Calculated properties

We ran r2SCAN+rVV10 on SrBi₄S₇ (strontium bismuth sulfide) (space group #8) and found that its hydrostatic pressure coefficient of the energy gap is -41.0 meV/GPa, its theoretical dE_g/d ln V is 1.61 eV, its theoretical aV (lowest direct gap) is 1.23 eV and its bulk modulus −V(∂P/∂V) is 39.3 GPa.
When TlLa₂AgS₄ (thallium lanthanum silver sulfide) (space group #63) is calculated with r2SCAN+rVV10, the average partial charge on thallium by Bader partitioning is 0.66 e, the average partial charge on silver by Bader partitioning is 0.28 e, the average partial charge on lanthanum by Bader partitioning is 1.90 e and the average partial charge on sulfur by Bader partitioning is -1.19 e.
When TaWGe (space group P-62m) is calculated with r²SCAN, the average partial charge on tantalum by Bader partitioning is 1.10 e, the average partial charge on tungsten by Bader partitioning is -0.13 e and the average partial charge on germanium by Bader partitioning is -0.97 e.
We ran r2SCAN+rVV10 shifted to the HSE06 gap on Na₃Sr₂US₆ (sodium strontium uranium sulfide) (space group #12) and found that its direct absorption onset at α = 1 μm⁻¹ is 3.41 eV, its theoretical E_onset − Eg is 0.54 eV, its direct absorption onset at α = 10 μm⁻¹ is 3.79 eV, its coefficient of direct absorption for 589 nm light is 0.00 per μm and its ideal solar cell efficiency for a 0.5 μm thick absorber with direct absorption only is 2.4 %.
We ran r2SCAN+rVV10 on PuCs₃Sb₂Te₆ (space group #12) and found that its Pu spin moment magnitude (with SOC) is 4.80 μB.
We ran r²SCAN on BaBi2O6 (space group Fddd) and found that its electric field gradient Vzz at Ba is -6.54 ×10²¹ V/m², its EFG asymmetry (Ba) is 0.46, its Ba NQCC (absolute value) is 37.3 MHz, its highest nuclear quadrupole resonance frequency of barium is 19.3 MHz, its electric field gradient Vzz at Bi is 14.1 ×10²¹ V/m² and its EFG asymmetry (Bi) is 0.75.
When C₁₈H₁₄N₄O₂ (space group #2) is calculated with r2SCAN+rVV10, the electron effective mass at 5° from [01−1] is 0.62 m_e, the electron mass in a direction 2° away from the perpendicular to the b–c plane is 2.3 m_e and the electron effective mass at 21° from [011] is 5.1 m_e.
When BiPdIn2S6 (space group P21/m) is calculated with r2SCAN+rVV10, the Bi 6s PDOS per atom integrated over occupied states is 1.9, the centre of gravity of the occupied Bi 6s states with respect to the Fermi energy is -10.31 eV, the Bi 6p PDOS per atom integrated over occupied states is 2.2, the Pd 4d PDOS per atom integrated over occupied states is 8.7, the centre of gravity of the occupied Pd 4d states with respect to the Fermi energy is -3.51 eV and the In 5s PDOS per atom integrated over occupied states is 0.9.
We ran r2SCAN+rVV10 on Ba5Sr5Bi6 (space group Amm2) and found that its volume is 40.8 A^3/atom.
When Sc₄SnBiTe₂ (scandium tin bismuth telluride) (space group #10) is calculated with r2SCAN+rVV10, the nearest-neighbour Sc–Sn distance is 2.88 Å, the nearest-neighbour Sc–Bi distance is 2.94 Å and the nearest-neighbour Sc–Te distance is 2.96 Å.
When LaMgGaGe₂ (lanthanum magnesium gallium germanide) (space group #156) is calculated with r²SCAN, the electric field gradient Vzz at La is 1.48 ×10²¹ V/m², the EFG asymmetry (La) is 0.00, the La NQCC (absolute value) is 7.39 MHz, the highest nuclear quadrupole resonance frequency of lanthanum is 1.58 MHz, the electric field gradient Vzz at Mg is 0.33 ×10²¹ V/m² and the EFG asymmetry (Mg) is 0.00.
When the Nb-Ru-Pt compound Nb₆Ru₅Pt (space group #12) is calculated with r²SCAN, the mean ε2 over 800–2500 nm (interband only, no Drude term) is 47.
We ran r²SCAN on the Ca-Pt-Ag compound Ca₂Pt₂Ag (space group #71) and found that its L* value is 73, its CIE 1976 a* coordinate is 1, its yellowness (b*) is 4 and its C*ab is 4.
We ran r2SCAN+U on AuCrO₂ (gold chromium oxide) (space group #166) and found that its antiferromagnetic transition temperature is 48 K, its T_MFA is 66 K, its θCW is 34 K, its spin wave (SW) bandwidth WSW is 16 meV, its maximum magnon velocity is 2.5 km s⁻¹ and its minimum magnon velocity v_min is 1.5 km s⁻¹.
We ran r²SCAN on RbK₂H₃ (rubidium potassium hydride) (space group #71) and found that its a-axis electron effective mass is 0.45 m_e, its electron mass parallel to the b-axis is 0.53 m_e and its effective mass of electrons along the crystallographic c axis is 0.67 m_e.
We ran r2SCAN+U on Cs₂LiCr₃F₁₂ (cesium lithium chromium fluoride) (space group #166) and found that its effective valence band density of states (300 K) is 2.1e+21 cm^-3, its energy offset ΔE to the next same-spin valence band is 0.00 eV and its splitting between the highest spin-up and highest spin-down valence states is 1.89 eV.